First-principles data

Crystal & System & Functional & Remark & Result \\
\hline
amorphous In-Ga oxide (In:Ga = 1:2) & O atom (neighbours Ga at 1.85 Å (which has 4 O), Ga at 1.98 Å (5 O), In at 2.13 Å (5 O); 3.13 Å from the defect) at an O vacancy (charge 0; the missing O was bonded to 4 In; nearest metals In at 1.9 Å, In at 2.1 Å, In at 2.2 Å, Ga at 3.3 Å and In at 3.6 Å) & LAK ΔSCF on r2SCAN geometries & not checked against measurements; a learned potential made the glass & O 1s core-level shift (CLS) from the mean O binding energy in the pristine film -0.25 eV \\
boron replacing one titanium atom 2.8 Å below the C54 TiSi$_{2}$(131) surface terminated by silicon and titanium & indexed with a < b < c, B off-site after relaxation & BEEF-vdW on rescaled rev-vdW-DF2 geometries & the same calculation in rev-vdW-DF2 missed its lab check on pure metals; a host atom moved far off its site; metastable, as the impurity lies lower away from the site; reference state: metastable, as the impurity lies lower away from the site & seg. energy (ref. like site at depth 4.6 Å, negative favors this site) -0.62 eV \\